At the GGA-PBEsol level, BaUO₂Br₆ [P1, #1] shows a net spin moment of 0.00 μ_B/atom.